Calculated properties

crystal, space group, system, theory, theoretical band gap [eV]
MnAu2Ag6, P-1, "+2% uniaxial strain along [100], other dimensions held", HISS, 0.00